First-principles data

At the RPBE//rev-vdW-DF2 level, H atom transfer from adsorbed SiH2CH3 to the Si-terminated Mo3Si(110) surface, leaving SiHCH3* (remark: the top lies below the separated reactants or products) shows a reaction barrier measured from the adsorbed reactant of 0.09 eV. According to r2SCAN+rVV10//rev-vdW-DF2, the surface reaction NH3_ads → NH2_ads + H_ads on Ir(111) with 7.8 × 10¹⁴ cm⁻² of preadsorbed F (1.03 nm² cell) (remark: the same calculation in rev-vdW-DF2 missed its lab check on clean surfaces' barriers) has a reaction barrier measured from the adsorbed reactant of 2.28 eV, a reverse barrier height, E_b,rev, from products at infinite separation on the surface of 1.04 eV and a transition-state destabilization relative to the clean surface, both energies referenced to the gas (positive = less stable) of -0.66 eV.